DFT results

Cs3AgF4 [Immm]
functional: HSE06
volume: 25.2 Å³ per atom

Ga2Al2TeSe5 [P1]
functional: GGA-PBEsol
volume: 25.4 Å³ per atom